DFT results

At the r²SCAN+rVV10 level, Co₂TiSe₃ in P2₁/m shows a volume scaling exponent of the magnetic moment of 0.41 and a bulk modulus −V(∂P/∂V) of 29.1 GPa.

According to r²SCAN+rVV10, Ni₂VSe₄ in P4̄2m has a volume scaling exponent of the magnetic moment of 0.67 and a bulk modulus −V(∂P/∂V) of 23.4 GPa.

At the DFT (r2SCAN) level, ScFeCo in Imma shows a volume scaling exponent of the magnetic moment of 0.89 and a bulk modulus −V(∂P/∂V) of 129 GPa.

According to DFT (r2SCAN), Mg3Rh4Cu in Pmmm has a volume scaling exponent of the magnetic moment of 8.12 and a bulk modulus −V(∂P/∂V) of 142 GPa.